{"compound": "CH3 adsorbed on Al/Sc-terminated Al3Sc(111) precovered with 2.5 (MeCp) per nm²", "system": "periodic surface cell of 2.03 square nanometres", "method": "rev-vdW-DF2", "remark": "the surface itself rearranges; may include a further rebuilding of the surface", "shortest bond from adsorbate C to surface Al [Å]": 2.11, "shortest bond from adsorbate C to surface Sc [Å]": 2.63, "shortest bond from adsorbate H to surface Sc [Å]": 2.23, "longest C-H bond length within the adsorbate [Å]": 1.12}
{"compound": "Al(CH3)3Cl adsorbate on Ni2Al3(10-11), Al-terminated", "method": "rev-vdW-DF2", "remark": "some starts fell apart, so it may be short-lived", "shortest bond from adsorbate C to surface Al [Å]": 2.08, "shortest bond from adsorbate Cl to surface Al [Å]": 2.48, "longest Al-C bond length within the adsorbate [Å]": 2.33, "Al-Cl bond length within the adsorbate [Å]": 2.31}
{"compound": "CH2 adsorbed on Al/Rh-terminated RhAl(110) precovered with 5.9 Al(CH3) per nm²", "system": "1.01 nm² cell", "method": "rev-vdW-DF2", "shortest bond from adsorbate C to surface Al [Å]": 2.18, "shortest bond from adsorbate C to surface Rh [Å]": 2.19, "longest C-H bond length within the adsorbate [Å]": 1.12}
{"compound": "cyclo[CH2CH2CHCHCHCHCHCH] on the Al/Cu-terminated η2-CuAl(001) surface (b < c < a setting)", "method": "rev-vdW-DF2", "shortest bond from adsorbate C to surface Al [Å]": 2.04, "longest C-C bond length within the adsorbate [Å]": 1.54}
{"compound": "CH3N(CH3)CHCH adsorbed on Al-terminated NiAl(100)", "method": "rev-vdW-DF2", "shortest bond from adsorbate C to surface Al [Å]": 2.01, "shortest bond from adsorbate N to surface Al [Å]": 2.06, "C-C bond length within the adsorbate [Å]": 1.53, "longest C-N bond length within the adsorbate [Å]": 1.55}